Computed values

Compound	System	Functional	Remark	Thermodynamic charge transition level ε(0/-1) referenced to the Al0.25Ga0.75N valence band maximum [eV]
threefold-coordinated N with a dangling bond (bonded to two Si and one Ga) near Si3N4/Al0.25Ga0.75N interfaces on polar Al0.25Ga0.75N faces	1.1 Å into the amorphous Si3N4 from interface 1, the metal face, (0001), of Al0.25Ga0.75N against Si3N4	DFT (r2SCAN)	one site in one model; the same calculation in HSE06 missed its lab check	1.33